First-principles data

formula & space group & functional & lowest optical phonon at the zone centre (negative if imaginary) [cm⁻¹] \\
\hline
LaIrIn4 & Pmma & DFT (PBEsol) & 50.47 \\